{"formula": "Hg6S4SeTe", "sg": "P3m1", "xc": "PET-OMat-S (machine-learned potential)", "K_0 [GPa]": 43}
{"formula": "Co8N", "sg": "Fm-3m", "case": "+3% shear strain between [001] and [110]", "xc": "LDA", "average DOS within approximately ±0.2 eV of the Fermi level [states/eV per atom]": 1.221, "spin polarization P close to the Fermi level [%]": -52.37, "largest atomic spin magnetic moment [μ_B]": 1.824}
{"formula": "Pd3In", "sg": "Pm-3m", "case": "-1% uniaxial deformation along [001]", "xc": "PET-OMAD-S (machine-learned potential)", "atomic volume [Å³/atom]": 15.6}
{"formula": "Zn5S2Se3", "sg": "R3m", "xc": "PBEsol", "atomic volume [Å³/atom]": 21.1}